formula & space group & case & functional & remark & result \\
\hline
tetragonal MgVCo$_{4}$Ga$_{2}$ & No. 123 & - & LAK & doubtful & net spin moment 0.23 Bohr magnetons per atom \\
tetragonal CoPt$_{7}$ & No. 139 & - & DFT-PBEsol & - & lattice parameter a 3.872 Å; length of lattice vector c 15.52 Å; density ρ 20.33 g/cm³; average nearest-neighbor distance 2.701 Å; shortest bond length from Co to its first coordination sphere 2.689 Å; largest Co–ligand distance in the first coordination shell 2.738 Å \\
monoclinic CdZn$_{4}$Se$_{3}$Te$_{2}$ & No. 8 & biaxially strained by +1.6% in the (001) plane & DFT-HSE06 & - & calculated lowest direct bandgap 1.647 eV; strain energy E$_{s}$ 3.278 meV atom⁻¹; ⟨σ$_{∥}$⟩ (tension positive) 1.227 GPa \\
orthorhombic Ta$_{3}$Ru$_{4}$Cu & No. 47 & uniaxial strain ε = -2% along [001] & DFT-r2SCAN & - & largest Ta–ligand distance in the first coordination shell 3.272 Å; mean lateral strain ε$_{lat}$ 0.684 % \\
tetragonal ZnY$_{2}$SiN$_{4}$ & No. 121 & - & DFT-PBEsol & - & compression modulus 133 GPa \\
orthorhombic TaRhGa & No. 62 & - & DFT-PBEsol & - & elastic Debye temperature θ$_{D}$ 288.9 K \\
monoclinic Hf$_{6}$Si$_{2}$BC & No. 12 & - & SCAN & doubtful: it includes the strain energy of another functional's geometry & ΔH$_{f}$ -0.74 eV per atom \\
K2NiF4-type Ba$_{2}$ZrO$_{4}$ & - & uniaxial strain ε = +1% along [001] & OFR2 & - & 50th-percentile optical transition energy 8.125 eV; strain energy E$_{s}$ 0.767 meV atom⁻¹; uniaxial stress (tension positive) 1.644 GPa \\
tetragonal Li$_{3}$ZnSc$_{8}$Ni$_{4}$ & No. 139 & - & vdW-DF3-opt2 & - & calculated band-gap energy 0.00 eV \\
tetragonal Fe$_{4}$Pt & No. 87 & parallel spin alignment & AM05 & - & net spin moment 2.20 Bohr magnetons per atom \\
rhombohedral C$_{3}$H$_{12}$GaN & No. 160 & - & HSEsol & - & calculated lowest direct bandgap 6.835 eV \\
tetragonal Y$_{2}$InGa$_{2}$N$_{5}$ & No. 107 & - & PET-OMAD-S (machine-learned potential) & - & lowest optical-branch frequency at the BZ center (negative for an imaginary mode) -283.6 cm⁻¹ \\